Calculated properties

gaseous CdI⁺, cation of: cadmium monoiodide; ωB97M-V//ωB97X-D3(BJ); spin multiplicity of the lowest electronic state: 1
alpha-quartz SiO2 in P3221, As on Si's site next to Sn on Si's site, charge +1, atom: As with 4 O at 1.67 to 1.69 Å, part of the defect; HSE06 ΔSCF on r2SCAN geometries (remark: such values missed their lab check); As 3d core-level shift with respect to As_Si in the +1 charge state: -0.31 eV
O vacancy with added S near the amorphous Al₂O₃/amorphous In₃GaZn₂O₈ interface, at a depth of 0.4 Å in amorphous Al₂O₃ from interface 1; HSE (remark: one site in one model; a metastable level; the passivant doesn't stay bonded at the defect; its depth differs with its charge; this method missed its lab check); +4/+3 trap level above the valence band edge of amorphous In₃GaZn₂O₈: 2.09 eV
amorphous 5:1:6 indium-gallium-zinc oxide, O atom (bonded to 1 In, 1 Ga and 2 Zn; 2.83 Å from the defect) at interstitial H (charge -1; as a hydroxyl; nearest metals Zn at 2.4 Å, Zn at 2.5 Å, Zn at 2.5 Å, Ga at 2.7 Å and In at 2.8 Å); LAK on r2SCAN geometries (remark: such values missed their lab check; a learned potential made the glass; it may ionize in a larger cell; metals trap two of the electrons, and in HSE06 such forms are almost never as stable as charge +1; includes a lasting rearrangement of the glass); ¹⁷O quadrupole coupling constant (C_Q): -1.66 MHz
amorphous InGaZnO4 of low density (5.24 g/cm³), Zn atom (bonded to 4 O at 1.89 to 2.02 Å), defect-free, quenched sample 3; LAK on r2SCAN geometries (remark: such values missed their lab check; a learned potential made the glass); ⁶⁷Zn quadrupole coupling C_Q (eQV_zz/h): 22.4 MHz
aqueous conversion of [TeO2(OH)]⁻ (trigonal pyramidal, singlet) to [Te(OH)5]⁻ (square pyramidal, singlet), liquid water as the balancing species; LC-ωPBE-D3(BJ)/SMD//B3LYP-D4 with no outer waters (remark: not checked against measurements); standard Gibbs energy change at 25 °C: 47.1 kJ mol⁻¹
fcc Cu(111) / Pnma Ru2Si(010) junction, stacking from bottom to top, 20:3 coincidence cell, strain ≤ 1.8%, close-packed rows rotated by 2° from one crystal to the next; r²SCAN (remark: an idealized interface); Bader charge transfer per unit area, bottom Cu (positive when this Cu donates electrons): 0.2 e/nm²; Bader-partitioned net charge per unit area of the upper Ru₂Si: -0.2 e/nm²
Hf(NEt2)4 adsorbed on amorphous Si3N4 with 4.3 NH2 and 4.3 NH per nm², 0.43 intact molecules per nm²; RPBE-D3//r2SCAN+rVV10 (remark: not checked against measurements; one small patch, and a learned potential made the glass; the surface is metastable, as it has a lower form); ΔE_ads (negative means binding): -1.16 eV
amorphous Ga-Zn-O with Ga:Zn = 1:1, H atom (neighbours Ga at 1.63 Å (which has 3 O), Zn at 1.83 Å (3 O); nearest O at 2.60 and 2.64 Å) at an O vacancy holding one H (charge +1; as H on metal; the missing O was bonded to 2 Ga and 2 Zn; nearest metals Ga at 1.8 Å, Zn at 2.0 Å, Ga at 2.5 Å, Zn at 2.7 Å and Zn at 2.9 Å); r²SCAN (remark: such values missed their lab check, which had only other elements; a learned potential made the glass); ²H C_Q: 0.063 MHz; quadrupole asymmetry parameter η: 0.32
monoclinic HfO₂(1̄11) after fluorination to a coverage of 18.3 F/nm², one impact of a neutral 5 eV Cl atom, projectile launched perpendicular to the surface, aimed to miss fluorine at height 1.0 Å by 1.14 Å and hafnium at depth 0.5 Å by 1.30 Å, 0 K substrate, negative depths lie above the highest host atom; r2SCAN molecular dynamics (remark: one trajectory, not a mean); distance of the incident particle from the nearest target atom 1.3 fs into the simulation: 3.26 Å; distance of the incident particle from the nearest target atom 13.3 fs into the simulation: 2.68 Å; distance of the incident particle from the nearest target atom 25.4 fs into the simulation: 2.14 Å; distance of the incident particle from the nearest target atom 36.8 fs into the simulation: 1.88 Å; distance of the incident particle from the nearest target atom 39 fs into the simulation: 1.88 Å; distance of the incident particle from the nearest target atom 60.8 fs into the simulation: 2.34 Å
the reaction CH3CH2I* → C2H5* + I* on Ni(111); harmonic transition-state theory on rev-vdW-DF2 (remark: this method missed its lab check on barriers; only an estimate, as no saddle converged); decadic logarithm of the forward rate coefficient in s⁻¹ at 200 °C: 7.9; decadic logarithm of the forward rate coefficient in s⁻¹ at 300 °C: 8.8; decadic logarithm of the forward rate coefficient in s⁻¹ at 400 °C: 9.4; lg(k_rev/s⁻¹) at 300 °C, site-normalised, unit coverages: -1.0; log10 of the fraction of gas-phase collisions with the surface that lead to reaction at 300 °C: 0.0
amorphous In-Zn-O with In:Zn = 1:5, O atom (bonded to 3 Zn; to 4 Zn without the defect; 2.55 Å from the defect) at an O vacancy holding one H (charge +1; as H on metal; the missing O was bonded to 1 In and 4 Zn; nearest metals Zn at 1.8 Å, Zn at 2.2 Å, In at 2.2 Å, Zn at 2.6 Å and Zn at 2.7 Å); r²SCAN (remark: not checked against measurements; a learned potential made the glass; without the cell's charged background, about 0.2 eV higher per unit of positive charge; with the core hole its sign may differ); initial-state O 1s core-level shift (CLS) from the mean O binding energy in the defect-free film: -0.44 eV; defect-induced initial-state shift in the O 1s binding energy of the same atom: -0.29 eV
Pca2_1 Hf₀.₅Zr₀.₅O₂ (010) slab in vacuum (6 cation layers), polar axis [001], Hf planes alternating with Zr planes, O → 2 F substitution at a coverage of 1 per 27 Å² on each surface; r2SCAN+rVV10 (remark: not checked against measurements); film-center polar displacement along the bulk polar direction divided by the bulk polar displacement: 109 %; magnitude of the in-plane cation–anion polar displacement at the film center: 0.313 Å; out-of-plane polar displacement of cations relative to anions at the film centre (magnitude): 0.000 Å
amorphous In-Zn-O with In:Zn = 1:1, O atom (bonded to 4 Zn; 2.47 Å from the defect) at interstitial H (charge -1; as H on metal; nearest metals In at 1.8 Å, Zn at 2.3 Å, Zn at 2.7 Å, Zn at 2.9 Å and Zn at 3.0 Å); LAK on r2SCAN geometries (remark: such values missed their lab check; a learned potential made the glass; usually not the lowest form at this charge; includes a lasting rearrangement of the glass); ¹⁷O quadrupole coupling constant (C_Q): -3.00 MHz
the reaction MoO2Br2* → MoOBr2* + O* on Si-terminated tetragonal MoSi2(112); optB88-vdW//rev-vdW-DF2 (remark: this method puts whole depositions too far uphill); reaction energy at infinite separation of the adsorbed species: -0.50 eV
gas-phase dissociative electron attachment e⁻ + PdCp(OH) → Pd(OH)⁻ + Cp; B2GP-PLYP-D3(BJ)//ωB97X-D3(BJ) (remark: not checked against measurements; a ground state's spin is unsure); 0 K thermochemical threshold energy: 0.84 eV
O adatom on Ir(111) precovered with 5.0 O atoms per nm², 1.61 nm² of surface per periodic cell; rev-vdW-DF2; sum of net atomic Bader charges over the adsorbate: -0.75 e; Δφ on adsorption: 0.03 eV; highest harmonic vibrational frequency of the adsorbate: 497 cm^-1
gaseous Fe(acac)2⁺, sextet, cation of: bis(acetylacetonato)iron; PBE0-D3(BJ)//ωB97X-D3(BJ); electronic energy of the quartet relative to the sextet: 0.31 eV
rock-salt zirconium(III) nitride in Fm3̄m, r2SCAN-optimized geometry; r2SCAN + Boltzmann transport with a constant mean free path (remark: this method missed its lab check); 1/(e·abs(mean R_H)) at 295 K: 5.02 ×10²² cm⁻³; μ_H/λ at 295 K (mean free path λ in nm): 1.86 cm²/(V s)
substitutional Cl at the O site in a-InGaZnO with In:Ga:Zn = 1:4:1, where the host O atom was bonded to Zn at 1.96 and 1.98 Å, to Ga at 2.02 Å and to In at 2.17 Å; r²SCAN (remark: a learned potential made the glass; not checked against measurements; one site in one model); energy of reaction of ½Cl₂ with the oxygen vacancy of charge 0 to give a filled site of charge +1 (Fermi level at the bottom of the conduction band, negative if energetically favourable): -1.86 eV; energy of reaction of ½Cl₂ with the oxygen vacancy of charge +2 to give a filled site of charge +1 (Fermi level at the bottom of the conduction band, negative if energetically favourable): -1.71 eV
polar orthorhombic (space group No. 29, Pca2_1) Hf₀.₅Zr₀.₅O₂ containing W on 6.25% of cation sites and compensating cation-site vacancies on 3.12% of cation sites, cell and ions relaxed to zero stress, single Zr₁₅Hf₁₄W₂O₆₄ SQS cell; LDA; direction-averaged clamped-strain static permittivity: 23.3; long-axis (a) static dielectric constant, strain-clamped: 21.4; b-axis static k value at fixed strain: 24.8; static dielectric constant parallel to the polarization axis c at constant strain: 23.6
O_i near the interfaces of ZrO₂ with a SiO₂ interlayer on Si(001), 3.2 Å into the amorphous ZrO2 from interface 3, the second interface of SiO2 with ZrO2, bonded to 3 Zr at charge -2; r²SCAN (remark: one site in one model; shallow levels aren't counted); q for all E_F within the Si band gap: -2 e
substitutional N at the O site in a-InGaZnO with In:Ga:Zn = 1:3:2, O site originally coordinated by three Ga atoms at 1.85, 1.87 and 1.89 Å; HSE06 (relaxed in HSE06) (remark: a learned potential made the glass; not checked against measurements, and a related check on crystals missed; the RPA puts such levels lower in energy; one site in one model); charge-state transition level (−/+) under the CBM: 1.41 eV
amorphous In-Ga-O with In:Ga = 1:2, In atom (bonded to 5 O; 3.52 Å from the defect) at an O vacancy holding one H (charge -1; as H on metal; the missing O was bonded to 4 In; nearest metals In at 2.0 Å, In at 2.1 Å, In at 2.2 Å, In at 2.8 Å and Ga at 3.3 Å); HSE06 on r2SCAN geometries (remark: such values missed their lab check, which had only other elements; a learned potential made the glass; metals trap two of the electrons, and in HSE06 such forms are almost never as stable as charge +1); C_Q (e²qQ/h) of ¹¹⁵In: 76 MHz